{"formula": "K2ZnO2", "sg": "Ibam, orthorhombic", "case": "(101) facet", "xc": "r2SCAN+rVV10", "E_surf [J/m2]": 0.61}
{"formula": "Sc2Ge2O7", "sg": "P4_12_12, tetragonal", "case": "(001) facet", "xc": "r²SCAN", "remark": "may be polar", "E_surf [J/m2]": 1.61}
{"formula": "Li8Al", "sg": "I4/mmm, tetragonal", "case": "(100) facet", "xc": "r²SCAN", "E_surf [J/m2]": 0.57}
{"formula": "TlCaF5·H2O", "sg": "Cm, monoclinic", "case": "(11-1) facet", "xc": "r2SCAN+rVV10", "remark": "may be polar", "E_surf [J/m2]": 0.48}
{"formula": "MgCd2Se2S", "sg": "Cmc2_1, orthorhombic", "case": "(100) facet", "xc": "r2SCAN+rVV10", "E_surf [J/m2]": 0.47}
{"formula": "ZrPd6Zn", "sg": "P4/mmm, tetragonal", "case": "(110) facet", "xc": "r²SCAN", "E_surf [J/m2]": 1.78}
{"formula": "La3Mg4Cd4Hf2Ta3O24", "sg": "P1", "case": "(010) surface", "xc": "r²SCAN", "remark": "may be polar", "E_surf [J/m2]": 1.33}
{"formula": "Ag5Cu2I8", "sg": "P-42m", "case": "(111) surface", "xc": "r²SCAN", "E_surf [J/m2]": 0.13}
{"formula": "Cs2SiF6", "sg": "Fm-3m, cubic", "case": "(110) facet", "xc": "r2SCAN+rVV10", "E_surf [J/m2]": 0.26}
{"formula": "Mg3Pd2Te7", "sg": "P-3m1, trigonal", "case": "(0001) facet", "xc": "r2SCAN+rVV10", "E_surf [J/m2]": 0.23}
{"formula": "In16Se7S16F", "sg": "Pm", "case": "(100) surface", "xc": "r²SCAN", "remark": "perhaps lowered by a distortion", "E_surf [J/m2]": 0.44}
{"formula": "Cs2CuAsSe4", "sg": "I-4", "case": "(301) surface", "xc": "r²SCAN", "E_surf [J/m2]": 0.23}
{"formula": "ScMo3", "sg": "P4/nmm", "case": "(001) surface", "xc": "PBEsol", "E_surf [J/m2]": 0.87}
{"formula": "InAlAs2", "sg": "Pna2_1, orthorhombic", "case": "(120) facet", "xc": "r²SCAN", "E_surf [J/m2]": 0.62}
{"formula": "Li6Hg3Al4SiS14", "sg": "P3, trigonal", "case": "(10-10) facet", "xc": "r²SCAN", "E_surf [J/m2]": 0.46}
{"formula": "Li2GdSiN3", "sg": "C2/m, monoclinic", "case": "(11-1) facet", "xc": "r²SCAN", "E_surf [J/m2]": 0.82}
{"formula": "Pt8CuAg15", "sg": "Cm", "case": "(001) surface", "xc": "r2SCAN+rVV10", "E_surf [J/m2]": 1.41}
{"formula": "Li6TlPb8Cl24", "sg": "C2", "case": "(100) surface", "xc": "r²SCAN", "E_surf [J/m2]": 0.08}
{"formula": "Y3Pt8Al19", "sg": "P6_3/mmc, hexagonal", "case": "(10-12) facet", "xc": "r²SCAN", "E_surf [J/m2]": 1.63}
{"formula": "Ga2GeO5", "sg": "C2/c", "case": "(31-4) surface", "xc": "r²SCAN", "E_surf [J/m2]": 1.21}
{"formula": "NbIr", "sg": "P4/mmm", "case": "(112) surface", "xc": "r²SCAN", "E_surf [J/m2]": 2.63}
{"formula": "K2Zr3Pd9P7", "sg": "P-6, hexagonal", "case": "(12-31) facet", "xc": "r2SCAN+rVV10", "E_surf [J/m2]": 1.28}
{"formula": "HfZr2Ge", "sg": "P4_2/n, tetragonal", "case": "(130) facet", "xc": "r²SCAN", "E_surf [J/m2]": 1.88}
{"formula": "Tl2HfO3", "sg": "P2_1, monoclinic", "case": "(001) facet", "xc": "r2SCAN+rVV10", "E_surf [J/m2]": 0.35}
{"formula": "Pb3CdRu4O14", "sg": "C2, monoclinic", "case": "(010) facet", "xc": "r²SCAN", "E_surf [J/m2]": 0.91}
{"formula": "CrB-type YCo", "sg": "Cmcm, orthorhombic", "case": "(010) facet", "xc": "r2SCAN+rVV10", "E_surf [J/m2]": 0.95}
{"formula": "Zn2Sc3In5Sn2O18", "sg": "P3", "case": "(0001) surface", "xc": "r²SCAN", "E_surf [J/m2]": 1.36}
{"formula": "GdAg12Cd12Ga11Te36", "sg": "Cm, monoclinic", "case": "(001) facet", "xc": "r2SCAN+rVV10", "remark": "may be polar", "E_surf [J/m2]": 0.42}
{"formula": "NiGaGe", "sg": "F-43m, cubic", "case": "(331) facet, spin polarization neglected", "xc": "r²SCAN", "E_surf [J/m2]": 1.22}
{"formula": "HfZrC", "sg": "P3m1, trigonal", "case": "(01-12) facet", "xc": "r²SCAN", "E_surf [J/m2]": 1.88}
{"formula": "TlAlO2", "sg": "Pna2_1, orthorhombic", "case": "(100) facet", "xc": "r²SCAN", "E_surf [J/m2]": 1.03}
{"formula": "Ra2P2S6", "sg": "P31m, trigonal", "case": "(0001) facet", "xc": "r2SCAN+rVV10", "E_surf [J/m2]": 0.25}